First-principles data

V5MnSi2 (P-4m2), +1.5% uniaxial strain along [001]; SCAN; density of states within about 0.2 eV of the Fermi level: 0.625 states/eV per atom
cubic titanium (Fm3̄m); rSCAN; density of states within about 0.2 eV of the Fermi level: 1.579 states/eV per atom; mean Fermi velocity: 3.487 10⁵ m/s